First-principles data

hexagonal KCdOF [P6_3mc, #186] | r2SCAN+rVV10 | ρ: 4.43 g/cm3 | energy above the lowest-energy combination of other phases: 193 meV/atom | atomisation energy per atom: 3.44 eV per atom
orthorhombic ScSi3 [Imma, #74] | r²SCAN | ρ: 2.98 g/cm3 | energy above the lowest-energy combination of other phases: 216 meV/atom | atomisation energy per atom: 4.73 eV per atom | electronic density of states at the Fermi level N(E_F): 0.41 per eV per atom
monoclinic Ti4B2N [P2_1, #4] | r²SCAN | ρ: 4.76 g/cm3 | energy above the lowest-energy combination of other phases: 29 meV/atom | atomisation energy per atom: 6.24 eV per atom | electronic density of states at the Fermi level N(E_F): 0.52 per eV per atom
Cr2Cu5Ga3 [P21/m] | r²SCAN | ρ: 8.10 g/cm3 | energy above the lowest-energy combination of other phases: 16 meV/atom | atomisation energy per atom: 3.59 eV per atom | electronic density of states at the Fermi level N(E_F): 0.34 per eV per atom